DFT results

1. CaNiMnO5 (space group P-1): PBEsol, on the structure from r2SCAN+U, of the electrons alone, at long wavelengths refractive index n (PBEsol) 2.846, PBEsol birefringence 1.035